First-principles data

Compound, Space group, Theory, me* [mₑ]
Pb2ZrHfO6, P4mm, r²SCAN, 0.33